Pb2MgSSe2 in Immm, (010)-plane biaxial strain: +3%, cell clamped out of plane
functional: PBEsol
mean distance to the nearest neighbour: 2.864 Å
shortest distance from Se to its first shell of neighbours: 2.800 Å
longest distance from Se to its first shell of neighbours: 3.248 Å

Al4N3Cl3, freestanding sheet, at the lattice parameters of Ga4N3Cl3
functional: LDA
mean distance to the nearest neighbour: 1.921 Å
height between the outermost atoms: 5.375 Å
mean distance from the Al site to its first shell of neighbours: 1.894 Å